Computed values

At the r2SCAN meta-GGA level, cubic SrMoO3 (Pm-3m) shows a max. atomic moment of 0.78 Bohr magnetons, a spontaneous magnetization of 0.00 T, a magnitude of the spin polarisation P at the Fermi energy of 0.00 % and a FM stabilisation energy against the most favourable competing order of -96 meV per magnetic atom.
At the r2SCAN meta-GGA level, Gd2HfO5 (Cmcm) shows a max. atomic moment of 6.83 Bohr magnetons, a spontaneous magnetization of 0.00 T and a FM stabilisation energy against the most favourable competing order of -4 meV per magnetic atom.